Computed values

r²SCAN run on CuNZr3 (space group Pmmm) finished: density = 6.782 g/cm³, mean distance to the nearest neighbour = 2.380 Å, lattice constant a = 3.236 Å, lattice constant b = 4.328 Å, lattice constant c = 6.141 Å, mean distance from the Cu site to its 12 nearest neighbours = 3.114 Å
r²SCAN run on ordered Cs0.25Rb0.75PbI3 (space group Pm) (remark: doubtful) finished: hole mass (harmonic mean over directions) = 0.900 m_e
r²SCAN run on CNTiZr (space group R3m) finished: density = 6.115 g/cm³, mean distance to the nearest neighbour = 2.212 Å, lattice constant a = 3.168 Å, lattice constant c = 15.48 Å, mean distance from the Ti site to its 6 nearest neighbours = 2.194 Å
HSE06 run on Co4Ge4Zr3 (space group Immm), -2.4% biaxial strain in the (001) plane, other dimensions held finished: calculated band gap = 0.00 eV
r²SCAN run on HfInMg2 (space group P4/mmm) finished: formation energy = -0.14 eV/atom
r²SCAN run on CoNb4 (space group Fmmm) (remark: without LO-TO splitting) finished: highest zone-center phonon frequency = 238 cm-1
PBEsol run on Al2C2HfV3 (space group P3m1) (remark: without LO-TO splitting) finished: highest zone-center phonon frequency = 690 cm-1
PBEsol run on AgAlSiTe3Se (space group P1) finished: bulk modulus = 34 GPa
HSE06 run on ordered Cd0.5Hg0.5S0.25Te0.75 (space group Pmm2) finished: calculated smallest direct gap = 0.624 eV
PBEsol run on ordered MgGe2Te1.5Se1.5 (space group Cm) finished: volume = 23.9 Å³/atom
LDA (VWN) run on AgAu2Ru (space group I-4m2) finished: calculated band gap = 0.00 eV
HSE06 run on Ag2Rh3Sb (space group P-3m1) finished: formation energy = -0.15 eV/atom